DFT results

We ran transition-state theory on r2SCAN+rVV10 on a lone Al adatom on an Pb-doped Al(111) surface (1/4 of top-layer sites substituted) (remark: not checked against measurements; the adatom is metastable, as it's lower once it enters or rearranges the surface; the added element's arrangement is assumed; the prefactor is assumed, and may be tenfold off) and found that its rate per path of exchange with a surface atom (25 °C) is 2500 s⁻¹, its rate per path of exchange with a surface atom (100 °C) is 240000 s⁻¹, its rate per path of exchange with a surface atom (250 °C) is 4.8e+07 s⁻¹ and its rate per path of exchange with a surface atom (400 °C) is 9.6e+08 s⁻¹. When an individual W adatom on Pt(111) at +1.5% (tensile) in-plane biaxial strain is calculated with transition-state theory on PBEsol (remark: not checked against measurements; the prefactor is assumed, and may be tenfold off), the rate per path of exchange with a surface atom (25 °C) is 0.039 s⁻¹, the rate per path of exchange with a surface atom (100 °C) is 26 s⁻¹, the rate per path of exchange with a surface atom (250 °C) is 42000 s⁻¹ and the rate per path of exchange with a surface atom (400 °C) is 2.5e+06 s⁻¹.